DFT results

- wurtzite ZnO in P63mc, vacancy of O next to a vacancy of Zn, charge +1, spin 1/2, about C1 symmetry, nucleus: O with 3 Zn at 1.88 to 1.90 Å, 3.48 Å from the atom with the most spin: r2SCAN on HSE06 geometries (remark: in a test radical the isotropic part was over 25% off the all-electron value) isotropic hyperfine interaction with the oxygen-17 nucleus -6.07 MHz, ¹⁷O dipolar hyperfine coupling T (A∥ = a_iso + 2T) -7.10 MHz
- bare Cu(111), ordered monolayer of the carboxylic acid C7H6O2 (R-COOH → RCOO* + ½ H2, R = phenyl), 3.64 molecules per nm², 1 per cell: r2SCAN+rVV10 on rev-vdW-DF2 geometries (remark: this kind of calculation missed its lab check; such changes were mostly too negative) Φ_coated − Φ_uncoated -1.16 eV
- the gas-phase dissociative ionization e⁻ + ZnMe(OtBu) → Zn(OtBu)⁺ + CH3 + 2 e⁻: ωB97M-V//ωB97X-D3(BJ) (remark: not checked against measurements) thermodynamic threshold energy at 0 K 11.27 eV
- amorphous Ta2O5 with 4.7 OH per nm², reaction O-H* + MoO2(acac)2 → O-MoO2(acac)* + Hacac (MoO2(acac)2 = bis(acetylacetonato)dioxomolybdenum), 1.27 nm² cell: r2SCAN+rVV10 (remark: this method missed its lab check on barriers; a higher saddle may lie on the way; a lower path may exist; one patch of a glass that a learned potential made; the slab has a lower form) activation energy from the adsorbed state 0.24 eV, transition-state energy referenced to the reactants at infinite separation -1.71 eV